Computed values

Sn4SSeTe2 [R3m], +1.2% biaxial strain in the (11-20) plane | r²SCAN | lattice strain perpendicular to the (11-20) planes: -0.688 %
cinnabar-type HgSe, (11-20) in-plane biaxial strain of -1.5% | r2SCAN+D3(BJ) | lattice strain perpendicular to the (11-20) planes: 1.112 %